Calculations on an AP-stacked WSe₂/MoSe₂ vdW heterobilayer (bottom → top, AbA CbC) (sites lettered from the bottom, anions in capitals, strained to a common lattice, doped by two symmetric gates, carriers at 300 K, atoms held fixed, steps are vacuum above minus below, each extrapolated to the plane midway between the outermost atoms) with r2SCAN+rVV10 (remark: this method missed its lab check) yield an electrostatic potential step at p = 3×10¹³ cm⁻² of -107.4 mV, an electrostatic potential step at p = 1×10¹³ cm⁻² of -64.0 mV, an electrostatic potential step at p = 0.3×10¹³ cm⁻² of -43.5 mV, a step in electrostatic potential with no mobile charge carriers of -33.2 mV, an electrostatic potential step Δφ at a 2D electron density of 0.3×10¹³ cm⁻² of -62.8 mV and an electrostatic potential step Δφ at a 2D electron density of 1×10¹³ cm⁻² of -127.5 mV.